DFT results

## orthorhombic KSi$_2$N$_3$ (Cmc2$_1$)
r2SCAN+rVV10 results
net magnetic moment μ: 0.00 Bohr magnetons per atom